baddeleyite (zirconium(IV) oxide), v_{O}–Ca_{Zr}, charge -1, spin 1/2, on the O site with 3 Zr at a mean 2.09 Å, about C1 symmetry, nucleus: O with 2 Zr at 1.99 to 2.03 Å and 1 Ca at 2.29 Å, 3.68 Å from the atom with the most spin
functional: PBEsol on HSE06 geometries
isotropic ¹⁷O hyperfine coupling a: -6.08 MHz
axial ¹⁷O hyperfine coupling b (A∥ = a + 2b): -1.34 MHz
quadrupole coupling eQVzz/h of ¹⁷O: 1.20 MHz
net spin on the atom (in its Voronoi cell): 0.022 electrons

monoclinic hafnium(IV) oxide (#14), W_{Hf}–Mg_{Hf}, charge -1, spin 1/2, about C1 symmetry, nucleus: O with 1 W at 1.96 Å, 1 Hf at 2.03 Å and 1 Mg at 2.04 Å, 1.96 Å from the atom with the most spin
functional: r2SCAN on HSE06 geometries
remark: in a test radical the isotropic part was over 25% off the all-electron value
isotropic ¹⁷O hyperfine coupling a: -3.96 MHz
axial ¹⁷O hyperfine coupling b (A∥ = a + 2b): -5.55 MHz

theta-aluminum(III) oxide, Mg_{Al}–Mg_{Al}, charge 0, spin 1, on the Al site with 6 O at a mean 1.93 Å and the Al site with 6 O at a mean 1.93 Å, about Ci symmetry, nucleus: O with 2 Al at 1.71 to 1.73 Å and 1 Mg at 1.96 Å, 2.85 Å from the atom with the most spin, mean of 2 alike
functional: DD-PBE0 on HSE06 geometries
isotropic ¹⁷O hyperfine coupling a: -2.05 MHz
axial ¹⁷O hyperfine coupling b (A∥ = a + 2b): -1.77 MHz
quadrupole coupling eQVzz/h of ¹⁷O: 3.10 MHz
net spin on the atom (in its Voronoi cell): 0.018 electrons

rutile titanium(IV) oxide, point defect Ni_{Ti}, charge +1, spin 1/2, about C1 symmetry, nucleus: O with 1 Ni at 1.88 Å and 2 Ti at 1.90 to 2.10 Å, 2.6 Å from the atom with the most spin
functional: PBEsol on HSE06 geometries
remark: this charge is never the stable one; the ground state is unsure
isotropic ¹⁷O hyperfine coupling a: -1.18 MHz
axial ¹⁷O hyperfine coupling b (A∥ = a + 2b): -3.25 MHz
quadrupole coupling eQVzz/h of ¹⁷O: -6.73 MHz
net spin on the atom (in its Voronoi cell): 0.015 electrons

hafnium zirconate (#7), Sc_{Hf}–N_{O}, polar orthorhombic phase, Hf and Zr in alternate (001) planes, charge +1, spin 1/2, on the O site with 2 Hf and 1 Zr at a mean 2.11 Å, about C1 symmetry, nucleus: O with 2 Zr at 2.04 to 2.15 Å and 1 Hf at 2.09 Å, 2.58 Å from the atom with the most spin
functional: DD-PBE0 on HSE06 geometries
isotropic ¹⁷O hyperfine coupling a: -8.84 MHz
axial ¹⁷O hyperfine coupling b (A∥ = a + 2b): -5.07 MHz
quadrupole coupling eQVzz/h of ¹⁷O: 1.70 MHz
net spin on the atom (in its Voronoi cell): 0.030 electrons

β-Ga2O3 (C2/m), Al on Ga's site next to Fe on Ga's site, charge +1, spin 2, on the Ga site with 6 O at a mean 2.00 Å and the Ga site with 6 O at a mean 2.00 Å, about C1 symmetry, nucleus: O with 2 Ga at 1.87 to 1.99 Å, 1 Al at 1.97 Å and 1 Fe at 2.18 Å, 2.18 Å from the atom with the most spin
functional: PBEsol on HSE06 geometries
remark: the ground state is unsure
isotropic ¹⁷O hyperfine coupling a: -12.1 MHz
axial ¹⁷O hyperfine coupling b (A∥ = a + 2b): -4.05 MHz
quadrupole coupling eQVzz/h of ¹⁷O: -2.46 MHz
net spin on the atom (in its Voronoi cell): 0.098 electrons

alpha-quartz SiO2 (P3221), Ga on Si's site next to S on O's site, charge +2, spin 1/2, about C1 symmetry, nucleus: O with 2 Si at 1.59 to 1.63 Å, 3.85 Å from the atom with the most spin
functional: DD-PBE0 on HSE06 geometries
isotropic ¹⁷O hyperfine coupling a: -2.60 MHz
axial ¹⁷O hyperfine coupling b (A∥ = a + 2b): -0.57 MHz
quadrupole coupling eQVzz/h of ¹⁷O: -5.79 MHz
net spin on the atom (in its Voronoi cell): 0.002 electrons